First-principles data

| formula | case | method | work function [eV] |
|---|---|---|---|
| LaRhPdSbAs | (100) thin film, film thickness ~9 Å, plane indexed on the ordered lattice, Ir replacing the outermost Rh atoms | rMGGAC | 4.13 |